Simulation summary

When Al2MgSiO6 (P-3m1) (+1.5% biaxial strain in the (0001) plane) is calculated with LDA (VWN), the hole mass (harmonic mean over directions) is 1.251 m_e.
We ran PBEsol on BiNaS2 (I4_1/amd) (+1% biaxial strain in the (001) plane) and found that its hole mass (harmonic mean over directions) is 0.149 m_e, its energy relative to the unstrained cell is 2.249 meV/atom and its mean in-plane stress, positive in tension is 1.532 GPa.
When Fe2BiAlO6 (R3) is calculated with SCAN, the hole mass (harmonic mean over directions) is 1.376 m_e and the largest spin moment on one atom is 3.967 μB.
When ZnPb2O3 (C2/m) (on the lattice of Sn2ZnO3) is calculated with PBEsol, the hole mass (harmonic mean over directions) is 0.833 m_e.
We ran vdW-DF-cx on Mg3Zn4S3Se4 (Imm2) (-4.5% biaxial strain in the (001) plane, other dimensions held) and found that its hole mass (harmonic mean over directions) is 0.465 m_e, its energy relative to the unstrained cell is 40.36 meV/atom and its mean in-plane stress, positive in tension is -6.693 GPa.
When alpha-cristobalite SiO2 is calculated with PBEsol, the hole mass (harmonic mean over directions) is 1.775 m_e.
When vacancy-ordered double perovskite Rb2SnBr6 (Fm-3m) (-0.75% biaxial strain in the (001) plane) is calculated with r²SCAN (remark: doubtful), the hole mass (harmonic mean over directions) is 1.143 m_e.
When β-AlGaO3 (+2.4% biaxial strain in the (010) plane) is calculated with GLLB-SC, the hole mass (harmonic mean over directions) is 5.980 m_e.
When YIn2Al2N5 (Cm) (-1% uniaxial strain along [010]) is calculated with PBE, the hole mass (harmonic mean over directions) is 1.392 m_e, the energy relative to the unstrained cell is 0.861 meV/atom and the uniaxial stress, positive in tension is -1.860 GPa.
When MnS (R-3m) is calculated with PBEsol, the hole mass (harmonic mean over directions) is 0.221 m_e and the largest spin moment on one atom is 4.038 μB. In experiments on MnS (α, Fm-3m), the ordered moment is 5 μB (for Mn, low temperature, neutron diffraction).
When ordered AlAs0.5Sb0.5 (P3m1) is calculated with PBE+D3, the hole mass (harmonic mean over directions) is 0.219 m_e, the shear modulus (Hill average) is 33.77 GPa, the Young's modulus (Hill average) is 85.07 GPa, the elastic constant C11 is 107.2 GPa and the elastic constant C12 is 38.46 GPa.
When Lu3TaO7 (Cmmm) is calculated with vdW-DF-cx (remark: doubtful), the hole mass (harmonic mean over directions) is 1.473 m_e.